Computed values

With GGA-PBEsol, we obtain for Pt₆NiPdSi₈ (platinum nickel palladium silicide) [Cm] a Ni–neighbour distance averaged over the 10 closest atoms of 2.589 Å and a Pd–neighbour distance averaged over the 10 closest atoms of 2.641 Å.